{"compound": "amorphous InGaZnO₄ slab bearing 6.9 OH per square nanometer of surface", "system": "band of the bend of OH bonded to two Zn (mixed with the bend of OH bonded to Ga and Zn; the higher in wavenumber of 2 such; 2 modes per cell) at the reacting site after the step O-H* + O-AlCl2* → (O)2AlCl* + HCl (earlier: AlCl3 monomer binds at O-H and loses Cl as HCl), supercell cross-section 1.2 nm²", "method": "DFT (PBEsol)", "remark": "not checked against measurements; one small patch, and a learned potential made the glass; other bonds also changed, which the equation doesn't show; the product may have lower forms", "infrared intensity per cell for polarization perpendicular to the surface [km/mol]": 35}
{"compound": "α-cristobalite SiO2(101) with 4.9 single silanols per nm²", "system": "band of the bend of OH bonded to Si (mixed with the Si-O stretch of OH bonded to Si; the lower in wavenumber of 2 such; 3 modes per cell) at the reacting site after the step O-H* + Hf(OMe)4 → O-Hf(OMe)3* + MeOH, 1.6 nm² cell", "method": "DFT (PBEsol)", "remark": "not checked against measurements; the product may have lower forms; rough, from few k-points", "in-plane IR intensity per cell (x + y) [km/mol]": 310}